First-principles data

Calculations on a Hf substitutional on Al paired with a Ge substitutional on Al (Hf_Al–Ge_Al) in 2H-aluminum nitride (charge -1, spin 1/2, about Cs symmetry, nucleus: N with 3 Al at 1.88 to 1.90 Å and 1 Ge at 2.00 Å, 4.11 Å from the atom with the most spin, mean of 2 alike) with DD-PBE0 on HSE06 geometries yield an isotropic hyperfine parameter A_iso of ¹⁴N of 15.7 MHz, a ¹⁴N dipolar HFCC A_dip (A∥ = A_iso + 2A_dip) of 1.44 MHz, a ¹⁴N nuclear quadrupole coupling constant of 1.43 MHz and a ∫(ρ↑ − ρ↓) dV over the atom's Voronoi cell of 0.030 electrons.